{"compound": "LaTaO4 (lanthanum tantalate)", "space_group": "P2/c", "method": "HSE06", "lattice constant a [Å]": 5.311, "lattice constant b [Å]": 5.721, "lattice constant c [Å]": 5.467, "density [g/cm³]": 7.729, "mean distance to the nearest neighbour [Å]": 2.001, "β of the conventional cell [°]": 96.76}